First-principles data

formula & space group & case & theory & theoretical band gap [eV] \\
\hline
C$_{10}$H$_{24}$N$_2$NiO$_6$ & C2 & under 3 GPa & HISS & 6.56 \\
I$_2$La$_2$Pb & R-3m & biaxial ε$_∥$ = -1%, (001) plane & M05-2X & 2.68 \\
MoTiV$_2$ & Fm-3m & - & HISS & 0.00 \\
Ge$_2$PbTe$_4$Tl$_2$ & C2/m & in the unit cell of Cs$_2$PbGe$_2$Te$_4$ & HSE & 0.89 \\